First-principles data

## PtNi2Te3SeS2 [P1]
MACE-MPA-0 (machine-learned potential) results
remark: doubtful: it includes the strain energy of another functional's geometry
mixing energy relative to PtNi2Te3Se3 and PtNi2Te3S3 in the R3 structure: 0.159 meV per atom